DFT results

When a V(F)[0] center (site 3 of 4) in KSb4F13 (I-4, #82) (simulation box of 36 atoms) is calculated with HSE06, the average displacement of first-nearest-neighbor atoms away from the defect site is -0.271 angstrom and the maximum displacement of a host atom from its unrelaxed position is 0.275 angstrom.
When a V(Mg)[0] center in ZrHf2Mg2 (I4/mmm, #139) (simulation box of 25 atoms) is calculated with r2SCAN, the average displacement of first-nearest-neighbor atoms away from the defect site is -0.011 angstrom and the maximum displacement of a host atom from its unrelaxed position is 0.049 angstrom.
We ran r2SCAN on a neutral Hf vacancy in HfZrNb2N4 (P-6m2) (32-atom cell) and found that its average displacement of first-nearest-neighbor atoms away from the defect site is 0.067 angstrom and its maximum displacement of a host atom from its unrelaxed position is 0.072 angstrom.
We ran r2SCAN on an Ag(Sb)[0] center in AgSbO3 (C2/m, #12) (simulation box of 30 atoms) and found that its average displacement of first-nearest-neighbor atoms away from the defect site is 0.049 angstrom and its maximum displacement of a host atom from its unrelaxed position is 0.116 angstrom.
We ran r2SCAN on a V(Hf)[0] center in RhMoZrHf (P4mm, #99) (simulation box of 32 atoms) and found that its average displacement of first-nearest-neighbor atoms away from the defect site is -0.060 angstrom and its maximum displacement of a host atom from its unrelaxed position is 0.201 angstrom.
When a V(Ni)[0] center (site 1 of 3) in Al6Cu2Ni3Co (Amm2, #38) (simulation box of 24 atoms) is calculated with r2SCAN, the average displacement of first-nearest-neighbor atoms away from the defect site is -0.019 angstrom and the maximum displacement of a host atom from its unrelaxed position is 0.044 angstrom.
We ran r2SCAN on a Cu(Pd)[0] center (next to 2 Cu, 8 Pd and 2 Zn) in Zn2CuPd6 (Fmmm, #69) (simulation box of 27 atoms) and found that its average displacement of first-nearest-neighbor atoms away from the defect site is -0.029 angstrom and its maximum displacement of a host atom from its unrelaxed position is 0.085 angstrom.
We ran PBEsol on a V(Co)[0] center (6-fold site) in Co4Tb2Ba2O11 (Pmmm, #47) (simulation box of 38 atoms) and found that its average displacement of first-nearest-neighbor atoms away from the defect site is 0.103 angstrom and its maximum displacement of a host atom from its unrelaxed position is 0.188 angstrom.
We ran r2SCAN on a V(Ge)[0] center (next to 3 Ge and 6 Sc) in Sc3Ge4 (Cmcm, #63) (simulation box of 42 atoms) and found that its average displacement of first-nearest-neighbor atoms away from the defect site is -0.155 angstrom and its maximum displacement of a host atom from its unrelaxed position is 0.765 angstrom.
When an In(Ga)[0] center (site 1 of 3) in Ga3In4PAs6 (P1, #1) (simulation box of 28 atoms) is calculated with r2SCAN, the average displacement of first-nearest-neighbor atoms away from the defect site is 0.135 angstrom and the maximum displacement of a host atom from its unrelaxed position is 0.142 angstrom.
We ran r2SCAN on a V(Zn)[0] center (5-fold site) in AlGa4Zn3Ca2 (P-4m2, #115) (simulation box of 40 atoms) and found that its average displacement of first-nearest-neighbor atoms away from the defect site is -0.096 angstrom and its maximum displacement of a host atom from its unrelaxed position is 0.118 angstrom.
When a V(Al)[0] center (11-fold site) in Al4CoIr2 (R-3m, #166) (simulation box of 28 atoms) is calculated with r2SCAN, the average displacement of first-nearest-neighbor atoms away from the defect site is -0.009 angstrom and the maximum displacement of a host atom from its unrelaxed position is 0.094 angstrom.